Calculations on K on Si's site in beta-Si3N4 in P63/m (charge -3, K relaxed off the site, like an interstitial beside a vacancy) with r²SCAN yield a displacement of K from the lattice site of 2.32 Å.